DFT results

With r2SCAN, we obtain for TiTa₃Nb (space group C2/m, #12) a quadrupole coupling size (Nb) of 10.6 MHz and a highest NQR line (Nb) of 1.71 MHz.

With r2SCAN+U+rVV10, we obtain for CsMn₂SnBr₈ (space group P3̄, #147) a quadrupole coupling size (Mn) of 21.7 MHz, a highest NQR line (Mn) of 6.50 MHz, a field gradient Vzz (Sn) of -0.58 ×10²¹ V/m² and a field gradient's asymmetry (Sn) of 0.00.

Calculations on Cs₃K₃CdCl₈ (space group R3̄m, #166) with r2SCAN+rVV10 yield a quadrupole coupling size (K) of 2.19 MHz, a highest NQR line (K) of 1.12 MHz, a field gradient Vzz (Cd) of 0.81 ×10²¹ V/m² and a field gradient's asymmetry (Cd) of 0.00.

With r2SCAN, we obtain for NbNiPd2 (space group Pmmn) a quadrupole coupling size (Ni) of 21.3 MHz, a highest NQR line (Ni) of 11.2 MHz, a field gradient Vzz (Pd) of -1.89 ×10²¹ V/m², a field gradient's asymmetry (Pd) of 0.52, a quadrupole coupling size (Pd) of 30.2 MHz and a highest NQR line (Pd) of 8.63 MHz.

Calculations on double perovskite La₂MgIrO₆ with r2SCAN yield a quadrupole coupling size (Mg) of 2.55 MHz and a highest NQR line (Mg) of 0.693 MHz.

Calculations on LaCrO₄F (space group C2/m, #12) with r2SCAN yield a quadrupole coupling size (Cr) of 11.4 MHz, a highest NQR line (Cr) of 5.88 MHz, a field gradient Vzz (F) of 2.02 ×10²¹ V/m² and a field gradient's asymmetry (F) of 0.77.

Calculations on TiSbS₂ (space group R3̄m, #166) with r2SCAN yield a quadrupole coupling size (Sb) of 339 MHz, a highest NQR line (Sb) of 102 MHz, a field gradient Vzz (S) of 5.76 ×10²¹ V/m², a field gradient's asymmetry (S) of 0.00, a quadrupole coupling size (S) of 9.66 MHz and a highest NQR line (S) of 4.83 MHz.

With r2SCAN+rVV10, we obtain for C₂₄H₂₄CuN₆O₈S₂ (space group P1̄, #2) a quadrupole coupling size (S) of 3.00 MHz and a highest NQR line (S) of 1.61 MHz.

Calculations on La2ScSi2 (space group Immm) with r2SCAN yield a quadrupole coupling size (Sc) of 20.2 MHz, a highest NQR line (Sc) of 4.23 MHz, a field gradient Vzz (Si) of 3.47 ×10²¹ V/m² and a field gradient's asymmetry (Si) of 0.64.

With r2SCAN+rVV10, we obtain for C₁₄H₁₂Br₂HgN₂O₄ (space group C2/c, #15) a quadrupole coupling size (Br) of 306 MHz and a highest NQR line (Br) of 153 MHz.

Calculations on ScTi6Sn4 (space group R-3m) with r2SCAN yield a quadrupole coupling size (Ti) of 21.4 MHz and a highest NQR line (Ti) of 4.59 MHz.

With r2SCAN, we obtain for Sr₂MgZn₃Al₄ (space group P4̄m2, #115) a quadrupole coupling size (Mg) of 3.96 MHz and a highest NQR line (Mg) of 1.19 MHz.

Calculations on Sc₃Co₂In (space group P4/mmm, #123) with r2SCAN yield a quadrupole coupling size (In) of 144 MHz and a highest NQR line (In) of 24.0 MHz.

Calculations on Mn₃Al₉Ge (space group P6₃/mmc, #194) with r2SCAN yield a quadrupole coupling size (Ge) of 63.3 MHz and a highest NQR line (Ge) of 10.5 MHz.

Calculations on RbAl(NH₂)₄ (space group P4/n, #85) with r2SCAN+rVV10 yield a quadrupole coupling size (Al) of 2.87 MHz, a highest NQR line (Al) of 0.861 MHz, a field gradient Vzz (N) of -6.89 ×10²¹ V/m², a field gradient's asymmetry (N) of 0.73, a quadrupole coupling size (N) of 3.40 MHz and a highest NQR line (N) of 3.17 MHz.

With r2SCAN, we obtain for KPt₃AlO₈ (space group Cm, #8) a quadrupole coupling size (Al) of 3.93 MHz and a highest NQR line (Al) of 1.10 MHz.

Calculations on NbRu₂Zn (space group P4/mmm, #123) with r2SCAN yield a quadrupole coupling size (Ru) of 85.1 MHz, a highest NQR line (Ru) of 25.5 MHz, a field gradient Vzz (Zn) of 0.04 ×10²¹ V/m², a field gradient's asymmetry (Zn) of 0.00, a quadrupole coupling size (Zn) of 0.125 MHz and a highest NQR line (Zn) of 0.037 MHz.

Calculations on K₂Cu₂US₄ (space group C2/m, #12) with r2SCAN yield a quadrupole coupling size (Cu) of 6.05 MHz and a highest NQR line (Cu) of 3.28 MHz.

With r2SCAN+rVV10, we obtain for C₁₂H₂₄Br₂N₆S₃Zn (space group R3, #146) a quadrupole coupling size (S) of 36.1 MHz and a highest NQR line (S) of 18.6 MHz.

Calculations on MnCoAs (space group Pnma) with r2SCAN yield a quadrupole coupling size (Co) of 14.3 MHz, a highest NQR line (Co) of 2.88 MHz, a field gradient Vzz (As) of 4.50 ×10²¹ V/m², a field gradient's asymmetry (As) of 0.67, a quadrupole coupling size (As) of 33.8 MHz and a highest NQR line (As) of 18.2 MHz.

With r2SCAN+rVV10, we obtain for KNaAg2Se2 (space group P-3m1) a quadrupole coupling size (Na) of 0.655 MHz, a highest NQR line (Na) of 0.327 MHz, a field gradient Vzz (Ag) of 14.2 ×10²¹ V/m², a field gradient's asymmetry (Ag) of 0.00, a field gradient Vzz (Se) of -14.9 ×10²¹ V/m² and a field gradient's asymmetry (Se) of 0.00.

With r2SCAN, we obtain for HfTi4Ta3N8 (space group R-3m) a quadrupole coupling size (Ta) of 177 MHz and a highest NQR line (Ta) of 37.5 MHz.

With r2SCAN, we obtain for BaLaZrN₃ (space group P2₁/m, #11) a quadrupole coupling size (La) of 77.8 MHz, a highest NQR line (La) of 16.5 MHz, a field gradient Vzz (Zr) of 5.04 ×10²¹ V/m², a field gradient's asymmetry (Zr) of 0.70, a quadrupole coupling size (Zr) of 21.4 MHz and a highest NQR line (Zr) of 5.96 MHz.

With r2SCAN, we obtain for KNi2In9 (space group P6/mmm) a quadrupole coupling size (Ni) of 4.40 MHz and a highest NQR line (Ni) of 2.20 MHz.